HSE06 run on HgInNiRh (No. 216), on the lattice of MgRhNiIn (remark: without LO-TO splitting) finished: maximum zone-center phonon frequency (no LO-TO splitting) = 204 cm^-1
r²SCAN run on MoPt2-type VPt2 (Immm), -2.25% biaxial strain in the (010) plane finished: calculated bandgap energy = 0.00 eV
PBEsol run on silver lanthanum double molybdate (No. 82), +3% biaxial strain in the (001) plane, other dimensions held finished: static εr = 17.8
PBEsol run on AgCsO2 (No. 15) finished: Voigt–Reuss–Hill shear modulus = 9.52 GPa, E_VRH = 25.47 GPa, VRH Poisson's ratio = 0.338, longitudinal sound speed in the polycrystalline material = 2.871 km s⁻¹, vt (polycrystal) = 1.419 km s⁻¹
PBEsol run on NiAs-type scandium monotelluride, +3% uniaxial strain along [11-20] finished: wavenumber of the lowest-lying optical phonon at the Brillouin zone centre (negative if imaginary) = 119.0 cm^-1
r²SCAN run on Ni2ReTi3 (No. 123), -1.5% uniaxial strain along [100] finished: mean density of states in a window of roughly ±0.2 eV centred on EF = 0.998 states/eV per atom, strain energy = 1.742 meV/atom, uniaxial stress (tension positive) = -2.992 GPa
MACE-MPA-0 (machine-learned potential) run on CaRh2O6 (P-31m) finished: Voigt–Reuss–Hill shear modulus = 37.17 GPa, E_VRH = 98.36 GPa, elastic stiffness c11 = 197.7 GPa, elastic stiffness c12 = 91.20 GPa, elastic stiffness c13 = 68.57 GPa, elastic stiffness c33 = 83.63 GPa
HSE06 run on Li3UO4 (I4/mmm), +3% uniaxial strain along [100] finished: largest atomic spin magnetic moment = 1.076 μ_B
Stillinger-Weber (force field) run on Cd3ZnS3Te (P3m1) finished: wavenumber of the lowest-lying optical phonon at the Brillouin zone centre (negative if imaginary) = 47.67 cm^-1
PBEsol run on AlPd2Y (No. 194), at 12 GPa (remark: without LO-TO splitting) finished: maximum zone-center phonon frequency (no LO-TO splitting) = 337 cm^-1
r²SCAN run on BaN2Ti (No. 122) finished: wavenumber of the lowest-lying optical phonon at the Brillouin zone centre (negative if imaginary) = 86.10 cm^-1, average high-frequency dielectric constant = 6.963, long-wavelength index of refraction (isotropic average) = 2.639, optical birefringence (extraordinary minus ordinary) = -0.129
BEEF-vdW run on GaBiS2 (P2/c) finished: mean density of states in a window of roughly ±0.4 eV centred on EF = 0.130 states/eV per atom
PBEsol run on Al2Ir2NiTi3Zn (No. 38) finished: compression modulus = 181 GPa
PBEsol run on AuPSr2 (No. 225) finished: wavenumber of the lowest-lying optical phonon at the Brillouin zone centre (negative if imaginary) = 74.06 cm^-1, optical birefringence (extraordinary minus ordinary) = 0.000
PBEsol run on MgScSnZn (No. 216) (remark: without LO-TO splitting) finished: maximum zone-center phonon frequency (no LO-TO splitting) = 208 cm^-1
r2SCAN+rVV10 run on 1T-hafnium(IV) selenide (No. 164) finished: lattice constant a = 3.749 Å, c-axis lattice parameter = 6.210 Å, crystal density = 7.391 g/cc, mean distance to the closest neighbouring atom = 2.666 Å, shortest Se–X distance (X in the first shell) = 2.666 Å, distance from Se to its farthest first-shell neighbor = 2.666 Å [observed: a = 3.744 Å (CdI2 type), density = 7.46 g/cm³]
HSE06 run on GaAl2B2N5 (R3m) finished: calculated bandgap energy = 3.75 eV
HSE06 run on Ti4AsN2S (P-6m2) finished: volume per atom = 12.2 Å³ per atom
vdW-DF-C09 run on rutile tin(IV) oxide, +4.5% shear strain between [100] and [001] finished: strain energy = 6.257 meV/atom, shearing stress (τ) = 3.467 GPa
optB88-vdW run on Br6Ge2Sn (No. 12) (remark: doubtful: it includes the strain energy of another functional's geometry) finished: formation enthalpy = -0.93 eV/atom
PBEsol run on As6Hf4PbSn (No. 121), +0.8% biaxial strain in the (100) plane finished: calculated bandgap energy = 0.00 eV
PBEsol run on Ga2Te3 (P21/m) finished: volume per atom = 28.5 Å³ per atom
HSE12s run on tungsten(VI) sulfide (No. 14) finished: calculated bandgap energy = 1.43 eV
HSE12s+SOC run on Zr2Cu2Ag2InAl (P-4m2) (remark: doubtful: the k-mesh, or the interpolation on it, may be too coarse) finished: mean density of states in a window of roughly ±0.2 eV centred on EF = 0.336 states/eV per atom
N12 run on AuCu2Ir (No. 160), on the lattice of NiAuCu2 finished: mean density of states in a window of roughly ±0.2 eV centred on EF = 0.611 states/eV per atom, mean Fermi velocity ⟨vF⟩ = 4.315 10⁵ m/s
AM05 run on ordered Sn0.875Si0.125 (No. 160) finished: mean density of states in a window of roughly ±0.2 eV centred on EF = 0.075 states/eV per atom
r²SCAN run on ordered Y3GeTe0.5Se1.5 (No. 5) finished: crystal density = 5.656 g/cc, mean distance to the closest neighbouring atom = 2.880 Å, lattice constant a = 7.190 Å, cell length b = 12.56 Å, c-axis lattice parameter = 7.181 Å, β angle of the conventional unit cell = 109.2 deg
EAM (force field) run on Ni2TaTi3 (No. 42) finished: volume per atom = 15.3 Å³ per atom
PBEsol run on Ga2InN6Sc3 (No. 156) finished: CBM effective mass = 0.32 m₀
EAM (force field) run on Ti4Co7Ni (P2/m) (remark: without LO-TO splitting) finished: maximum zone-center phonon frequency (no LO-TO splitting) = 412 cm^-1
r²SCAN run on Hf2NiSn3 (No. 166) finished: wavenumber of the lowest-lying optical phonon at the Brillouin zone centre (negative if imaginary) = -50.24 cm^-1
r²SCAN run on AsClI2Mg3 (No. 6) finished: crystal density = 3.156 g/cc, mean distance to the closest neighbouring atom = 2.596 Å, lattice constant a = 7.227 Å, cell length b = 4.363 Å, c-axis lattice parameter = 7.293 Å, β angle of the conventional unit cell = 90.87 deg